Simulation summary

transition-state theory on HSE06-D3(BJ)//r²SCAN+rVV10 gives the etch step (*NH)(*O)2SiF + H2O(g) → (*NH)(*O)SiF(OH) + *OH (H2O breaking the Si-O back bond; NH in place of one of the site's O neighbours) on α-cristobalite SiO$_2$(101) at a single-silanol coverage of 4.9 groups/nm² (1.63 nm² surface cell) (remark: r2SCAN+rVV10 missed its lab check on barriers; a higher saddle may lie on the way) a log base 10 of the number of barrier crossings per second per open site from the gas at 25 °C and 1 Torr of -18.4, a log base 10 of the number of barrier crossings per second per open site from the gas at 250 °C and 1 Torr of -9.8, a log base 10 of the number of barrier crossings per second per open site from the gas at 600 °C and 1 Torr of -5.1, a log10 of the rate constant in s⁻¹ for passage from the adsorbed state through the TS at 25 °C of -18.0, a log10 of the rate constant in s⁻¹ for passage from the adsorbed state through the TS at 250 °C of -5.3 and a log10 of the rate constant in s⁻¹ for passage from the adsorbed state through the TS at 600 °C of 1.4. HSE06-D3(BJ)//r²SCAN+rVV10 gives the etch step HCl(g) → Cl (held as an anion, near the surface but with no covalent bond to it) + H (on 1 O) (HCl splitting its H-Cl bond, starting over Ga and O) on OH-terminated a-InGaZnO$_4$, 6.9 OH/nm² (1.16 nm² surface cell) (remark: not checked against measurements; one patch of a glass that a learned potential made; other bonds change too; the surface is metastable, as it has a lower form) a ΔE$_{rxn}$ for the same dissociation from isolated reactants to the lowest-energy product located (not necessarily the bonding shown in the equation) of -1.91 eV. rev-vdW-DF2//r²SCAN+rVV10 predicts that BCl3 adsorbed on fluorinated monoclinic HfO2(001), with 7.6 bridging F per nm² (coverage 0.95 per nm², intact) (remark: not checked against measurements; partly dissociated, with a bond stretched by over 18%; one of several forms of this termination; the surface is metastable, as it has a lower form) has an E$_{slab}$+ads − E$_{slab}$ − E$_{ads}$,free of -1.17 eV. r²SCAN+rVV10 predicts that a surface Ru atom (bonded to 9 Ru, and to N of the adsorbate; 1.1 Å below the adsorbate-free surface's top heavy atom; one of 2 alike) beside intact adsorbed Hf(NMe2)4 on Ru(0001), with a quarter layer of O in hcp hollows (2×2) (coverage 0.99 per nm²) has a shortest Ru-Ru bond distance of 2.65 Å, a largest bond length d(Ru–Ru) of 2.76 Å and a length of the Ru-N bond to the adsorbed species of 2.26 Å.